triclinic Cd2Cu4SiGeSe4Te4 (P1, #1) / PBEsol / energy of mixing from Cu2CdSiSe2Te2 and Cu2CdGeSe2Te2 in the C2 structure: 0.861 meV/atom